When the reaction Sc-O + HF → Sc-F + H-O of one molecule with one Sc-O bond in non-crystalline Sc<sub>2</sub>O<sub>3</sub> (for a single typical 2.04 Å bond, target Sc 5-fold coordinated by O, leaving O 4-fold by Sc at 88°, 89° and 134° to the bond) is calculated with r2SCAN+rVV10 (remark: this method missed its lab check on reaction energies; a learned potential made the glass; other bonds change too; the search is unsure in glasses with a metal; the molecule falls apart with no barrier; the attacked bond doesn't fully break), the E(product) − E(empty glass) − E(free molecule) is -0.82 eV.

We ran HSE06 hybrid DFT on a Pd-for-Mg substitution in Mg<sub>3</sub>CdTe<sub>4</sub> (space group P-43m, cubic) (ordered alloy) (remark: spin-orbit coupling matters here, and is left out; less sure for a partly filled d or f shell; the host's gap may be too narrow) and found that its charge-state transition level (+1/0) referenced to the VBM is 0.40 eV, its charge-state transition level (+1/0) under the CBM is 2.35 eV, its charge-state transition level (0/-1) referenced to the VBM is 1.25 eV, its charge-state transition level (0/-1) under the CBM is 1.50 eV, its charge-state transition level (-1/-2) referenced to the VBM is 2.41 eV and its charge-state transition level (-1/-2) under the CBM is 0.35 eV.